- NaBiTi2O6 [R3]: PET-MAD-S 1.6 (machine-learned potential) volume 12 Å³ per atom
- SnSiCO₆ [P2]: GGA-PBE volume 13 Å³ per atom
- Ta₅HfC₃Si₃ [Cm], (001) plane strained biaxially by -2%: PET-MAD-S 1.6 (machine-learned potential) volume 14 Å³ per atom
- LiMgF3 [Cmcm]: PET-MAD-S 1.6 (machine-learned potential) volume 10 Å³ per atom
- Fe₃Co₅ [Amm2], (001) plane strained biaxially by -2.4%: MEAM (force field) volume 11 Å³ per atom
- GeSi₇ [Amm2], (100) plane strained biaxially by +0.5%: GFN1-xTB (tight binding) volume 22 Å³ per atom
- NaNbN₂ [R3̄m]: r²SCAN volume 12 Å³ per atom
- WIrO6 [P4/mmm], +1% biaxial strain in the (100) plane: GGA-PBE volume 14 Å³ per atom
- Al₃P₂As [Imm2], -0.75% [001] uniaxial strain: GGA-PBEsol volume 21 Å³ per atom
- PbSi₄C₅ [R3m], +0.5% [0001] uniaxial strain: PET-OMat-S (machine-learned potential) volume 12 Å³ per atom
- SeI [Aea2]: r²SCAN+D3(BJ) volume 35 Å³ per atom
- TaNbN₂ [P6̄m2], P6̄m2 site ordering, fraction of unlike pairs = 25%: PET-MAD-S 1.6 (machine-learned potential) volume 11 Å³ per atom